Simulation summary

crystal, case, method, remark, lowest stable defect charge state [e]
sinoite (Si2ON2), interstitial nickel (Ni_i), DD-RSH-CAM, a lower state may be missing; a charge may not be stable; a further charge may be stable; the carriers may be the host's own; this method missed its lab check, -4
alpha-TeO2, interstitial zinc (Zn_i), r²SCAN with HSE06 band edges, a lower state may be missing, -2